PBE+D3(BJ) run on demicheleite-(Cl) (BiSCl), Ge_Bi center, substituted fraction x = 1/8 finished: total spin moment ms of the cell = 0.998 μ_B, largest single-site spin moment (m_max) = 0.250 μ_B
PBEsol run on CsCl-type CsI, (110) facet, film 9.6 angstroms in thickness finished: ionisation energy = 4.92 eV [lab value: CsI (Pm-3m): ionisation energy 6.45 eV (photoelectric threshold)]
HSE06@PBE run on In₆P₅As (R3) finished: calculated electronic band gap = 0.92 eV
PET-OMat-S (machine-learned potential) run on MoReS2Te2 (Imm2), (110) surface, 5.0 Å film finished: surface energy = 0.55 J/m2
PBE+D3 run on SnSiO₄ (Pnc2) finished: average electron effective mass = 0.26 m_0
PET-OMat-S (machine-learned potential) run on Ti₃Co₃SiGe₂ (P6̄) finished: Voigt–Reuss–Hill shear modulus = 80.13 GPa, isotropic Young's modulus in the Voigt–Reuss–Hill (VRH) scheme = 207.4 GPa, highest Gamma-point phonon wavenumber of the calculated cell = 404.9 cm^-1, Poisson's ratio (Hill) = 0.294, longitudinal wave velocity of the polycrystalline aggregate = 6.387 km s⁻¹, S-wave velocity of the polycrystalline material = 3.449 km s⁻¹
SCAN run on InI (Cmcm) finished: calculated electronic band gap = 1.24 eV
PBE run on bcc Fe (Im3̄m) finished: magnetization M = 2.24 μB/atom [lab value: saturation moment per atom 2.2 μB (bcc)]
HSE06 run on SnSe₂, sheet finished: ionisation energy = 6.49 eV
PBE run on PdTe, (11-20) film, thickness ≈ 10 Å finished: calculated electronic band gap = 0.00 eV
WC run on Sn, (001) film, approximately 9 Å thick, with Bi on the outermost Sn sites finished: average DOS within approximately ±0.2 eV of the Fermi level = 0.553 states/eV per atom
vdW-DF run on HfSnSi₂O₈ (P1) finished: ΔH_mix relative to HfSi₃O₈ (C2) and HfSn₃O₈ (C2) = 3.076 meV per atom
PBE run on TiPN₃ (Amm2), O_N center (next to 1 P), substituted fraction x = 1/18 finished: substitutional energy = -2.87 eV
r2SCAN run on SnHfGeSiO8 (Pmmm) finished: Voigt–Reuss–Hill shear modulus = 117.7 GPa, isotropic Young's modulus in the Voigt–Reuss–Hill (VRH) scheme = 303.8 GPa, Poisson's ratio (Hill) = 0.291, longitudinal wave velocity of the polycrystalline aggregate = 7.617 km s⁻¹, S-wave velocity of the polycrystalline material = 4.134 km s⁻¹, elastic Debye temperature θD = 625.7 K
r²SCAN+SOC run on WTe₂, sheet finished: electron work function = 4.44 eV
LDA run on BAs (P6₃/mmc), sheet, 1 ML finished: cleavage energy = 0.16 J/m2
SevenNet-l3i5 (machine-learned potential) run on HfZrO4 (P-4m2) finished: volume = 11.5 Å³ per atom
PBE+D3(BJ) run on MoTe2 (P21/m), sheet, 2 layers finished: mean nearest-neighbour distance = 2.725 angstrom, vertical height h between the lowest and highest atoms = 10.72 angstrom, mean spacing of neighbouring layers = 6.625 angstrom
r2SCAN run on HfSnS₂Se₂ (P3m1), Va_Sn⁰ center, 24-atom cell, chemical potentials of the pure elements (remark: doubtful: it includes the strain energy of another functional's geometry) finished: energy of formation = 3.31 eV
PBE+D3(BJ) run on Sn₂S₂SeTe (P3m1), Sb_Te center, substituted fraction x = 1/4 finished: unit-cell parameter a = 3.778 angstrom, lattice parameter c = 12.51 angstrom, average of the 3 shortest interatomic distances from the doping site = 2.862 angstrom, relative change in volume per atom = 2.114 %
revPBE run on Si₃C (C2/m), B_C center, dopant: B, 12.5% finished: average DOS within approximately ±0.4 eV of the Fermi level = 0.096 states/eV per atom
RPBE+D3 run on BiSbSeTe₂ (R3m), sheet, 2-layer (remark: doubtful: differences from other cells or methods may come from unequal k-meshes, smearings or other settings) finished: average electron effective mass = 0.09 m_0
RPBE run on TiW (Cmmm) finished: average DOS within approximately ±0.4 eV of the Fermi level = 1.198 states/eV per atom
PBEsol run on LiSrIn₃P₄ (P4̄3m) finished: volume = 25.8 Å³ per atom